First-principles data

We ran r2SCAN+rVV10 on the band of the Hf-Cl stretch of Cl bonded to Hf (2 modes per cell) at the reacting site after the step O-H* + HfCl4 → O-HfCl3* + HCl on AlN(10-10), with one OH on each top Al and one H on each top N (0.9 nm² cell) (remark: not checked against measurements; the product may have lower forms; less sure, as it couples to atoms that were held) and found that its infrared intensity I_⊥ (per cell, field perpendicular to the surface plane) is 28 km/mol.